HSE06 run on O_i point defect near the interface of a-HfO₂ on a-InGaZn₄O₇, 0.3 Å into a-HfO₂ from interface 2, q = +2: 1 O neighbours, q = -2: 1 Hf + 1 In + 1 Zn neighbours (remark: one site in one model; its depth differs with its charge; this method missed its lab check) finished: A_iso(17O) of the atom with the highest spin population, q = +2 = -41.1 MHz
HSE06 run on O dangling bond (backed by one Si) with added F near the interface of SiO2 on Si(001), 4.0 angstroms inside the SiO₂ (amorphous) from interface 1 (remark: one site in one model; the passivant doesn't stay bonded at the defect; the defect moves or rebonds away from this site; this method missed its lab check) finished: A_iso(17O) of the atom with the highest spin population, q = -1 = -43.6 MHz
HSE06 run on Ga dangling bond with three N back-bonds plus an added O atom near the interface between Al₂SiO₅ and GaN(0001), 0.8 Å deep in GaN, interface 1, Ga-face (0001) GaN/Al₂SiO₅ (remark: one site in one model; the passivant also bonds to other atoms; this method missed its lab check) finished: A_iso(17O) of the atom with the highest spin population, q = 0 = -84.5 MHz